Computed values

LAK on r²SCAN geometries run on amorphous InGaZnO4 of low density (4.75 g/cm³), O atom (bonded to 1 In, 1 Ga and 1 Zn; 2.61 Å from the defect) at an O vacancy holding one H (charge -1; as H on metal; the missing O was bonded to 2 In and 1 Ga; nearest metals Ga at 1.9 Å, In at 2.0 Å, In at 2.2 Å, Zn at 3.3 Å and Zn at 3.4 Å) (remark: such values missed their lab check; a learned potential made the glass; the structure isn't a minimum in HSE06; metals trap two of the electrons, and in HSE06 such forms are almost never as stable as charge +1) finished: ¹⁷O QCC (C_Q) = 4.72 MHz